With RPBE, we obtain for B diffusion along the Σ9 (114)[1-10] symmetric tilt grain boundary in bcc Mo (remark: the same calculation in r2SCAN missed its lab check) a ΔE_seg (reference: most stable solute site in bulk Mo, negative = segregation favored) of -3.19 eV.